First-principles data

Task: estimate the r²SCAN on HSE06 geometries result for Re_Ti in rutile titanium dioxide (charge 0, spin 3/2, about D2h symmetry).
Answer: sum of O atomic spin populations 0.57 electrons, sum of Re atomic spin populations 2.00 electrons and sum of Ti atomic spin populations 0.42 electrons

Q: What does DD-PBE0 on HSE06 geometries give for vanadium (V, which isn't a vacancy) on Sn's site in rutile SnO2 (P42/mnm) (charge 0, spin 1/2, about D2h symmetry)?
A: The sum of O atomic spin populations is -0.03 electrons, the sum of Sn atomic spin populations is 0.03 electrons and the sum of V atomic spin populations is 1.00 electrons.

Task: estimate the r²SCAN on HSE06 geometries result for S on O's site next to interstitial O in α-quartz SiO2 (P3221) (charge -1, spin 1/2, about C1 symmetry) (remark: this charge is never the stable one).
Answer: sum of O atomic spin populations 0.28 electrons, sum of S atomic spin populations 0.73 electrons and sum of Si atomic spin populations -0.01 electrons